Calculated properties

1. Cs3 Cu1 O3 in P6_3/m, No. 176: r²SCAN E_form -1.14 eV/atom
2. spinel Li2MnCl4: r2SCAN+U E_form -1.86 eV/atom